When monoclinic PbBiO$_{2}$F in P2$_{1}$/m, monoclinic is calculated with PBEsol+D3 (remark: doubtful: it includes the strain energy of another functional's geometry), the enthalpy of formation is -1.57 eV atom⁻¹. We ran HSE06 on monoclinic Sn$_{2}$Ge$_{3}$C in Cm, monoclinic and found that its enthalpy of formation is 0.38 eV atom⁻¹. We ran HSE06 on cubic TaNiCuAl in F$\bar{4}$3m, cubic and found that its enthalpy of formation is -0.28 eV atom⁻¹. We ran optPBE-vdW on tetragonal LaPdGa$_{6}$ in P4/mmm, tetragonal and found that its enthalpy of formation is -0.51 eV atom⁻¹. When rhombohedral InScO$_{3}$ in R3c, rhombohedral is calculated with SOGGA, the enthalpy of formation is -2.57 eV atom⁻¹. When tetragonal KCu$_{2}$SbSe$_{4}$ in I$\bar{4}$2m, tetragonal is calculated with HSE06, the enthalpy of formation is -0.45 eV atom⁻¹. We ran WC on monoclinic Cs$_{2}$K$_{3}$NaH$_{4}$F$_{2}$ in C2, monoclinic (remark: doubtful: it includes the strain energy of another functional's geometry) and found that its enthalpy of formation is -0.99 eV atom⁻¹. We ran TM on tetragonal CuAg$_{2}$Al in I4/mmm, tetragonal and found that its enthalpy of formation is -0.03 eV atom⁻¹.